Simulation summary

HSE06 on r2SCAN geometries run on amorphous In-Zn oxide (In:Zn = 1:1), Zn atom (bonded to 4 O; 3.99 Å from the defect) at interstitial H (charge -1; as a hydroxyl; nearest metals Zn at 2.5 Å, Zn at 2.5 Å, In at 2.6 Å, In at 2.9 Å and In at 3.1 Å) (remark: such values missed their lab check; a learned potential made the glass; it may ionize in a larger cell; metals trap two of the electrons, and in HSE06 such forms are almost never as stable as charge +1; includes a lasting rearrangement of the glass) finished: ⁶⁷Zn quadrupole coupling C_Q (eQV_zz/h) = 26.6 MHz
r2SCAN run on amorphous InGaZnO_x (In/Ga/Zn molar ratio 2/1/2), Zn atom (neighbours O at 1.90, 1.96, 2.03 and 2.08 Å; nearest metal Zn at 2.68 Å; 3.79 Å from the defect) at interstitial H (charge +1; as a hydroxyl; nearest metals Zn at 2.4 Å, Zn at 2.5 Å, Zn at 2.5 Å, In at 2.6 Å and In at 3.0 Å) (remark: such values missed their lab check; a learned potential made the glass; includes a lasting rearrangement of the glass) finished: ⁶⁷Zn quadrupole coupling C_Q (eQV_zz/h) = 17.5 MHz, quadrupole asymmetry parameter η = 0.83
rev-vdW-DF2//r2SCAN+rVV10 run on asymmetric-dimer Si0.5Ge0.5(100)-p(2×2) dosed from the pristine state to 9.8 adsorbed H per nm², cell area 1.23 nm² (remark: a rebuilt layer, which a real surface needn't reach; one random arrangement of the alloy; r2SCAN+rVV10 missed its lab check on level shifts) finished: surface-modification-induced change in vacuum level relative to the electrostatic potential at the slab center = -0.18 eV
HSE06 run on wurtzite GaN (P63mc), As on N's site next to a vacancy of N, net spin 0 μB at charge +3 and 1 μB at charge +2, in a metastable form at charge +2 (remark: one charge is never the lowest (negative U)) finished: (3+/2+) level relative to the valence band maximum = 0.55 eV, (3+/2+) level's depth below the conduction band minimum = 2.67 eV
optB88-vdW//rev-vdW-DF2 run on AlH2(Me-amd) adsorbed on Al/Cu-terminated θ-CuAl2(101), Me-amd: N,N'-dimethylacetamidinate (remark: the same calculation in rev-vdW-DF2 missed its lab check on binding energies) finished: ΔG of adsorption at 200 °C and a pressure of 10 Pa, harmonic adsorbate model = -0.05 eV, ΔG of adsorption at 300 °C and a pressure of 10 Pa, harmonic adsorbate model = 0.26 eV, ΔG of adsorption at 400 °C and a pressure of 10 Pa, harmonic adsorbate model = 0.58 eV
r2SCAN with semicore states run on amorphous In-Zn oxide (In:Zn = 2:1), In atom (bonded to 5 O at 2.09 to 2.22 Å), defect-free, quenched sample 7 (remark: such values missed their lab check, which had only other elements; a learned potential made the glass; the sign means little, as η is near 1) finished: C_Q(¹¹⁵In) = 179 MHz
CCSD(T)//ωB97X-D3(BJ) run on gaseous Al(CH2Ph)Cl2, name: (benzyl)dichloroaluminium (remark: not checked against measurements) finished: AEA = 1.07 eV, vertical detachment energy of the anion = 2.20 eV
PBEsol ΔSCF on r2SCAN+rVV10 geometries run on 4H-SiC(0001) surface with one OH bonded to each topmost Si atom, Al atom (bonded to 3 C, and to O of the surface) of intact adsorbed AlMe3, adsorbed at an areal density of 1.02/nm² (remark: its lab check passed, but had no case like this; an idealized termination; its calibration, in a metal, may not carry over) finished: Al 2p3/2 core ionization energy (relative to the vacuum level of the surface with no adsorbate, calibrated using one experimental peak) = 77.11 eV
HSE06 run on interstitial H near the SiO2/Si(111) interface, 0.8 Å on the Si side of interface 1, coordinated by 2 Si at charge +1 and by 1 Si at charge -1 (remark: one site in one model; this method missed its lab check) finished: Fermi contact coupling of 29Si at the atom carrying the most spin, charge state 0 = -108.9 MHz
HSE06 run on zincblende GaAs (F-43m, No. 216), Te-Be pair (Te_As–Be_Ga), most stable configuration of each charge state finished: V_rel (q = 0) = -1.1 Å³, rate of change of formation energy with (001) in-plane biaxial tensile strain at charge 0 = 6 meV/%, dE_f/dε for uniaxial stress ∥ [110] (ε > 0 in tension, q = 0, min. over orientations) = 2 meV/%, strain derivative of the defect formation energy for uniaxial stress along [110] (tensile strain positive), charge state 0, maximum over defect orientations = 4 meV/%
PBEsol run on W (Im-3m), Hf on W's site at the 1/2⟨111⟩ edge dislocation, Burgers vector 1/2⟨111⟩, line along ⟨112⟩, glide plane (110), one defect per 7.7 Å of line finished: nearest-neighbor distance of Hf at the dislocation core = 2.78 angstrom, net charge of Hf at the dislocation core from Löwdin population analysis = -0.01 e, core-centre distance of the minimum-energy site = 1.7 angstrom, excess Voronoi cell volume at its preferred segregation site in the solute-free core = 16.7 %
DD-PBE0 on HSE06 geometries run on β-Si3N4 (P63/m), C on Si's site next to Ti on Si's site, charge +1, spin 1/2, about C1 symmetry, nucleus: Si with 4 N at 1.72 to 1.73 Å, 1.72 Å from the atom with the most spin, the higher in isotropic coupling's size of 2 such (remark: the isotropic part lacks core polarization) finished: isotropic hyperfine constant a(²⁹Si) = 31.9 MHz, anisotropic ²⁹Si hyperfine constant b (A∥ = a + 2b) = 0.55 MHz